r²SCAN gives the (100) surface of BaAl4 (I4/mmm) (6.9 Å film) a WF of 3.7 eV.

PET-OMat-S (machine-learned potential) gives W₂Cd₅ZnN₈ (P1) a speed of sound (shear waves, polycrystal) of 2.283 km s⁻¹ and an elastic-constant Debye temperature T_D of 307.9 K.

GGA-PBEsol predicts that the (111) face of cubic diamond (C) (14.4 Å slab, dangling bonds saturated with H) has a surface energy γ relative to the bulk crystal and gas-phase H₂ of -0.926 J/m².

r²SCAN predicts that the Pd_Cu defect (next to 4 Cu and 8 Ni) in Cu₃MnNi₄ (I4/mmm) (x_Pd = 16.7%) has a net spin magnetization integrated over the cell of 12.06 μ_B and a largest on-site spin moment of 3.763 μ_B.

PBE+D4 gives the (112̄0) face of ordered AlP₀.₅As₀.₅ (P3m1) (d_slab = 7.8 Å) (remark: doubtful: it includes the strain energy of another functional's geometry) a γ_surf of 0.9 J/m².

SCAN gives the (112̄0) face of GaInPAs (R3m) (d_slab = 6.2 Å) a calculated minimum vertical band gap of 1.002 eV.

PET-OMat-S (machine-learned potential) gives MnNb (R3̄m) an E_form of 0.3 eV per atom.

PET-OMat-S (machine-learned potential) gives ordered HgSe₀.₅Te₀.₅ (P3m1) a mean atomic volume of 34 Å3/atom.

SCAN predicts that a 2D sheet of LiOH has an ionization energy of 5.4 eV.

LDA gives a 2D sheet of ordered In₀.₅Ga₀.₅Se (R3m) (layer count 3) (remark: doubtful) an ionization energy of 5.4 eV.

GGA-PBEsol predicts that Pd₃Na (I4/mmm) has an a-axis lattice constant of 3.939 angstrom, a cell length c of 7.909 angstrom, a crystal density of 9.261 g/cc, a nearest-neighbor distance averaged over all atoms of 2.786 angstrom and a minimum distance between any two atoms of 2.786 angstrom.

SevenNet-0 (machine-learned potential) predicts that the Si_B defect in AlBSb₂ (R3m) (1-in-7 replacement) has a substitution energy of -0.7 eV.

SCAN gives a 2D sheet of SnPbO₂ (Imma) (layer count 2) a CBM depth below vacuum of 2.8 eV.

GGA-PBE predicts that the neutral V_Ga defect in AlGaLa₂O₆ (C2/m) (supercell size: 40 atoms) has a net spin magnetization integrated over the cell of 2.999 μ_B and a largest on-site spin moment of 0.315 μ_B.

GGA-PBEsol gives Ga₂TlRbSe₂Te₂ (F222) a mean atomic volume of 29 Å3/atom.

GGA-PBEsol predicts that the (110) face of InYN₂ (P4/mmm) (d_slab = 9.5 Å) (remark: doubtful) has a density of states within about 0.2 eV of the Fermi energy of 0.054 states/eV per atom.